LaNbSi (P4/nmm)
functional: r2SCAN+rVV10
largest local moment: 0.10 μB
volume magnetization μ$_{0M}$: 0.00 T
unsigned degree of spin polarisation at E$_{F}$: 0.00 %
min(E$_{non}$-FM) − E$_{FM}$: -7 meV per magnetic atom

orthorhombic Ga$_{2}$VO$_{4}$ (Imma)
functional: Boltzmann equation in the hybrid HSE06
fractional contribution of the wave-like channel to κ$_{ph}$ at T = 300 K (BTE, HSE06 force constants): 1.63 %
mean frequency-normalised phonon linewidth at 300 K from HSE06 Boltzmann transport: 1.17 %